DFT results

HSE12s gives beta-Nb2C [P-31m] a density of electronic states g(E) within roughly 0.2 eV on either side of the Fermi level of 0.334 states/eV per atom.

r2SCAN predicts that W5Ag [Cmmm] has a density of electronic states g(E) within roughly 0.2 eV on either side of the Fermi level of 0.786 states/eV per atom, an unscreened plasma energy averaged over polarisation directions of 4.256 eV and a directionally averaged resistivity–mean free path product of 12.25 10⁻¹⁶ Ω m².

LDA gives Ti2Ni3 [C2/m] (on the lattice of Ti2Au3) a density of electronic states g(E) within roughly 0.2 eV on either side of the Fermi level of 1.049 states/eV per atom.

LDA gives TiAl3-type Pd$_{3}$In [I4/mmm, No. 139] ((110) biaxial strain, ε = +2%) a density of electronic states g(E) within roughly 0.2 eV on either side of the Fermi level of 0.480 states/eV per atom, a Fermi velocity averaged over the Fermi surface of 5.619 10⁵ m/s, an energy difference ΔE with respect to the unstrained lattice of 8.856 meV atom⁻¹ and an average of the two in-plane principal stresses (tension taken as positive) of 4.635 GPa.